DFT results

According to r2SCAN with semicore states, a Ga atom (bonded to 4 O at 1.82 to 1.88 Å) (the higher in coupling of 2 such) in a-In-Ga-O (cation ratio In:Ga = 1:2) (non-defective cell, melt-quench realization 8) (remark: such values missed their lab check; a learned potential made the glass) has a NQCC C_Q for Ga-71 of 14.4 MHz.
At the DFT-r2SCAN level, a S_{O}-Sn_{Si} pair in quartz (silica) [P3221] (global-minimum configuration found for each charge state) (remark: not checked against measurements) shows a relaxation volume (charge state +1, electron reservoir at the VBM) of 23.0 Å^3 and a V_rel (q = +1, EF = CBM) of 37.9 Å^3.
At the DFT-HSE06 level, a Si_{Al}-V_{Al} pair in aluminum nitride (charge +1, spin 3/2, about C1 symmetry, nucleus: Al with 4 N at 1.87 to 1.89 Å, 4.64 Å from the atom with the most spin) (remark: the ground state is unsure) shows a ²⁷Al nuclear quadrupole coupling constant (NQCC) of 3.63 MHz, an asymmetry parameter η of 0.28, a site spin magnetisation (Voronoi-cell integration) of 0.000 electrons, a spin-up minus spin-down s occupation in the atom's PAW sphere of -0.003 electrons, a l = 1 component of the spin population in the atom's PAW sphere of -0.005 electrons and a d-orbital spin population in the atom's PAW sphere of 0.004 electrons.
According to PBEsol ΔSCF on HSE06 geometries, an N atom (bonded to 4 Ga at 1.95 to 1.97 Å; 3.2 Å from the defect's centre; 3.4 Å into the GaN from the interface) at an N vacancy (charge +1; 4.4 Å into the GaN from the interface) in a stack of SiO2 on GaN(1-100) (remark: atoms' shifts narrowly missed their lab check; one small model of the interface) has a N 1s BE shift vs. the same atom without the defect of 0.40 eV, an initial-state term of ΔEB(N 1s) relative to the same atom in the defect-free model of 0.51 eV and a N 1s ΔBE, final-state part (with defect minus without, same atom) of -0.11 eV.